Simulation summary

Ga₇AlAsSb₇ (space group R3m), neutral Sb-on-Ga antisite (site 6 of 7), cell size N_atoms = 48 by M11 (remark: doubtful) -> net spin moment of the cell 0.500 μB, largest spin moment on one atom 0.080 μB
HfRhCoIn (space group I-4m2), Pd substituting for Rh, 1 in 8 by GGA-PBEsol -> substitution energy 0.27 eV
Ti₃Pd₅ (space group P4/mmm), substitutional vanadium impurity at the Pd site (next to 5 Pd and 5 Ti), 1 out of 20 by r²SCAN -> substitution energy 1.19 eV
TaNb₆In (space group Pm3̄), substitutional Ag impurity at the In site, 1 out of 4 by r²SCAN -> substitution energy 1.34 eV
Hf₂PdAg₃ (space group P4mm), neutral Ag-on-Hf antisite (next to 9 Ag and 1 Pd), cell size N_atoms = 24 by HSE -> density of states within about 0.4 eV of the Fermi level 0.316 states/eV per atom
SnGe7Si4 (space group Pm) by SOGGA11 -> formation energy 0.04 eV per atom
Cs₂SrZn₂S₄ (space group C2/m), (010) slab, t_film = 8.1 Å by HSE -> electron affinity 2.23 eV
perovskite YScO₃ by HSEsol -> calculated widest gap near the Fermi level 6.364 eV, calculated gap between filled and empty levels 6.364 eV; vs lab value: YScO3 (phase not stated): band gap 5.8 eV (film, co-sputtered on Ge)
TaPd₂Cu (space group P4/mmm), (110) slab, t_film = 6.0 Å by HSE (remark: doubtful) -> density of states within about 0.2 eV of the Fermi level 0.381 states/eV per atom
MgRhZn, (001) film, thickness ≈ 14 Å, indices referred to the ordered cell, Cd substituted for the outermost Mg by r²SCAN -> work function 4.17 eV
NbMoN (space group P4/nmm), (100) slab, t_film = 9.2 Å by r²SCAN -> mean distance to the nearest neighbour 2.110 Å, distance between the film's outermost nuclei 7.731 Å, shortest distance between two atoms 1.997 Å
Ca₂ScPd₃As₄ (space group P4̄m2), neutral Pd vacancy (8-fold site), 40-atom supercell, elemental reference states by optB88-vdW (remark: doubtful: it includes the strain energy of another functional's geometry) -> formation energy 1.36 eV
Fe₂Ir₅Ni₂ (space group C2/m) by HSE (remark: not the ground state) -> magnetic moment 1.16 μB per atom
SrAgZn₂In (space group Imm2), (100) slab, t_film = 8.7 Å by HSE -> density of states within about 0.2 eV of the Fermi level 0.427 states/eV per atom
Y₂MnS₄ (space group Fd3̄m) by HSE -> largest spin moment on one atom 4.465 μB
AgGaS2 (space group Pna21), Cl substituting for S (site 2 of 2), 1 in 16 by r²SCAN -> net spin moment of the cell 1 μB, largest spin moment on one atom 0.253 μB
TlMnAsI₆ (space group P312), (112̄0) slab, t_film = 14.6 Å by GAM -> magnetic moment 0.56 μB per atom
RbAlSbH (space group R3m), (112̄0) slab, t_film = 13.1 Å by HSE -> calculated band gap 1.71 eV
MnFe₄ (space group R3̄m), (0001) slab, t_film = 4.0 Å by r²SCAN -> density of states within about 0.2 eV of the Fermi level 0.954 states/eV per atom, spin polarisation near the Fermi level -84.45 %, largest spin moment on one atom 3.466 μB
ScAl2 (space group P6/mmm) by GGA-PBEsol -> density of states within about 0.2 eV of the Fermi level 0.382 states/eV per atom, mean Fermi velocity 5.441 10⁵ m/s
SnGe₃ (space group C2/m), neutral Sn-on-Ge antisite (site 6 of 6), 32-atom supercell, Sn-rich conditions by GGA-PBEsol (remark: doubtful: it relaxed to a cell whose proportions differ from the given one's by over 8%) -> formation energy 0.15 eV
MgGaAlO₄ (space group Cm), substitutional Zn impurity at the Al site (6-fold site), 1 out of 8 by PBEsol+U -> net spin moment of the cell 1.001 μB, largest spin moment on one atom 0.213 μB
Ru₃Ni (space group P6̄m2), (112̄0) slab, t_film = 6.7 Å by optB86b-vdW (remark: doubtful: it includes the strain energy of another functional's geometry) -> surface energy 3.44 J/m²
Mo₄Cr₅ (space group I4/mmm), neutral Cr vacancy (8-fold site), cell size N_atoms = 27 by HSE -> density of states within about 0.4 eV of the Fermi level 0.513 states/eV per atom